{"formula": "Rh(PF3) adsorbate on Rh(211)", "xc": "rev-vdW-DF2", "remark": "some starts fell apart, so it may be short-lived", "shortest Rh(adsorbate)–Rh(surface) bond length [Å]": 2.58, "Rh-P bond length of the adsorbed species [Å]": 2.15, "F-P bond length of the adsorbed species [Å]": 1.58}